Calculated properties

Calculations on intermetallic ReRh2 in Immm with PET-OMat-S (machine-learned potential) yield a bulk modulus of 285 GPa.
Calculations on NbMo3S2Se6 in P3m1 with rVV10 yield a bulk modulus of 51 GPa.